First-principles data

NaTaO3 perovskite ((001) film at +3% biaxial strain, space group Cc, pseudocubic axes a ≤ b) was studied in LDA (remark: the same calculation in PBEsol on the r2SCAN+rVV10 structure missed its lab check), where its high-frequency dielectric constant along a equals 5.01, its high-frequency dielectric constant along b equals 5.01 and its cc component of the high-frequency dielectric tensor ε_∞ equals 5.11.

GaCl2Br → GaClBr + Cl (gas phase) was studied in CCSD(T)//ωB97X-D3(BJ) (remark: not checked against measurements), where its BDE at 0 K equals 4.12 eV.

the aqueous equilibrium [Al(SO4)(H2O)5]⁺ + SO4²⁻ ⇌ [Al(SO4)2(H2O)4]⁻ + H2O (ligand, in any protonation state: sulfate) was studied in r²SCAN-D4/SMD//B3LYP-D4 with 12 explicit outer waters (remark: the same calculation in ωB97M-V/SMD missed its lab check; the method's mean absolute error on like measurements is 1.9 log units), where its lg K for complex formation at 25 °C equals 1.6.

An O atom (in C2H3O2; bonded to C, and to 2 La of the surface; one of 2 alike) of reacted acetic acid (split into C2H3O2 (on La) and H (on O)) on clean (0001) surface of hexagonal La2O3 (surface coverage 0.83 nm⁻²) was studied in r²SCAN+rVV10 (remark: other products may be lower), where its length of the O–C bond equals 1.27 Å, its length of the shortest bond from oxygen to surface lanthanum equals 2.69 Å, its distance from O to the farthest surface La atom bonded to it equals 2.86 Å and its height h above the top non-H atom of the adsorbate-free slab equals 1.4 Å.

Within transition-state theory on ωB97M-V//r²SCAN+rVV10, aniline adsorbed on alpha-cristobalite SiO2(101) with 4.9 surface OCH3 sites/nm² (1.63 nm² slab cell, gas phase at 10 Pa) (remark: not checked against measurements) is found to have a log10 of the fractional coverage of physisorbed or chemisorbed intact molecules in equilibrium with the gas at 250 °C, not counting reactions of -7.4.

Within r2SCAN, a Ga atom (bonded to 4 O; 3.48 Å from the defect) at an O vacancy holding one H (charge -1; as H on metal; the missing O was bonded to 1 In, 1 Ga and 2 Zn; nearest metals Ga at 2.0 Å, In at 2.1 Å, Zn at 2.3 Å, Zn at 2.4 Å and In at 3.6 Å) in amorphous InGaZnO4 (remark: such values missed their lab check; a learned potential made the glass; it may ionize in a larger cell; metals trap two of the electrons, and in HSE06 such forms are almost never as stable as charge +1) is found to have a ⁷¹Ga quadrupolar coupling constant C_Q of 15.6 MHz and a η (EFG) of 0.50.

H at the Ir(111)/TaN(0001) coincidence interface with N-terminated WC-type TaN (one impurity atom per 1.02 nm², near-coincidence match of 16:13 surface cells, in-plane rotation 13.9°, misfit accommodated by straining TaN 2.7% and 2.7%) was studied in r2SCAN (remark: this method missed its lab check; an idealized interface, with no sites tried inside the TaN; the fracture surfaces are metastable), where its Rice-Wang ΔW_sep per solute, solute retained on the cleaved Ir surface (< 0 embrittling) equals -0.62 eV and its change in work of separation per unit area (solute on the Ir fracture surface) equals -0.10 J/m².

A Si-on-B substitution in Al7BN8 [Cm] (ordered structure, atoms exchanged with the bulk elements) was studied in r²SCAN with HSE06 band edges (remark: not checked against measurements), where its defect formation energy with E_F halfway between the VBM and CBM equals -1.98 eV and its equilibrium charge state for a mid-gap Fermi level equals 1 e.

Within r²SCAN+rVV10, a free-standing TiO2(110) thin film (rutile, P42/mnm, 4 cation layers) (no adsorbates) (remark: not checked against measurements) is found to have a diagonal component of the surface stress tensor along the 2.95 Å cell edge (tension positive) of 1.64 N/m, a surface stress in the in-plane direction orthogonal to the 2.95 Å edge of the surface cell (positive values tensile) of 2.19 N/m and an absolute shear surface stress along the 2.95 Å lattice vector of 0.01 N/m.

A C-on-O substitution neighboring a H interstitial defect in baddeleyite-type HfO2 (+1 charge state, on the oxygen site with 3 hafnium neighbors between 2.04 and 2.14 Å) was studied in r2SCAN, where its partial charge q from Bader analysis of one O atom 2.9 Å away from the defect center, the lower in signed value of 2 types there equals -1.36 e, its net Bader charge of one oxygen atom located 2.9 Å from the center of the defect, for the higher-valued of 2 kinds of site there equals -1.29 e, its QTAIM charge of a single Hf atom 3.0 Å away from the defect centre equals 2.62 e, its QTAIM charge of a single Hf atom 3.1 Å away from the defect centre equals 2.65 e, its QTAIM charge of a single O atom 3.1 Å away from the defect centre equals -1.33 e and its QTAIM charge of a single Hf atom 3.2 Å away from the defect centre equals 2.65 e.

BaPd2Sb2 [I4/mmm] (cell and coordinates from the r²SCAN meta-GGA) was studied in PBEsol + Boltzmann transport with a constant mean free path (remark: not checked against measurements; without dispersion, so weakly bound layers or chains may lie too far apart), where its transverse Lorentz-force magnetoresistance Δρ/ρ (mean over three axes, B × MFP = 100 T nm) equals 0.81 %, its transverse Lorentz-force magnetoresistance Δρ/ρ (mean over three axes, B × MFP = 1000 T nm) equals 24 %, its longitudinal orbital MR ratio [ρ(B) − ρ(0)]/ρ(0) at Bℓ = 100 T nm, three-axis mean equals 0.19 % and its longitudinal orbital MR ratio [ρ(B) − ρ(0)]/ρ(0) at Bℓ = 1000 T nm, three-axis mean equals 7.3 %.

An O atom (neighbours In at 2.10 Å (which has 6 O), In at 2.17 Å (7 O), In at 2.26 Å (6 O), In at 2.58 Å (6 O)) in amorphous In-Ga-Zn oxide (In:Ga:Zn = 10:1:1) (defect-free, quenched sample 2, 1 eV broadening, energy scale calibrated to ZnO's measured peak) was studied in r²SCAN with half a core hole (remark: not checked against measurements; a learned potential made the glass), where its oxygen K-edge photoabsorption cross section at peak 1 of 2 equals 1.36 Mb and its X-ray absorption cross-section σ at the 2nd of 2 O K-edge peaks equals 0.89 Mb.